Calculated properties

gaseous [V(NH2)4]2 by PBE0-D3(BJ) (remark: a ground state's spin is unsure) -> total dipole moment 0.04 D, HOMO eigenvalue -6.11 eV, calculated HOMO–LUMO gap 4.72 eV, ZPE 547.9 kJ/mol, molar entropy under standard conditions of pressure, 298 K 531 J/(mol K), harmonic frequency of the mode with the highest IR intensity 755 cm-1